Task: estimate the r2SCAN with the coupling to phonons result for ScHf3N4 (Pm-3m).
Answer: Sommerfeld coefficient γ in r2SCAN 7.87 mJ/(mol K²)

Task: estimate the r2SCAN, from the Fermi surface result for YFe4P12 (Im-3).
Answer: mean plasma frequency 1.60 eV